Calculated properties

- orthorhombic O₅RbSr₂Ta(010) surface [Immm], 9.4 Å thick: HSE03+SOC computed direct gap Eg,dir 2.343 eV
- monoclinic HgS₃Te₂Zn₄(010) surface [Cm], 6.1 Å thick: PET-OMat-S (machine-learned potential) specific surface energy 0.2 J/m2
- corundum-type vanadium sesquioxide: GGA-PBEsol N(E) within ~0.4 eV of EF 0.486 states/eV per atom, spin polarisation in the vicinity of the Fermi level 29.84 %, largest local magnetic moment (spin contribution) 0.816 Bohr magnetons; vs lab value: ordered moment 1.2 μB (for V)
- trigonal Ir₂Sn₂Zn [P3̄m1]: r²SCAN N(E) within ~0.2 eV of EF 0.359 states/eV per atom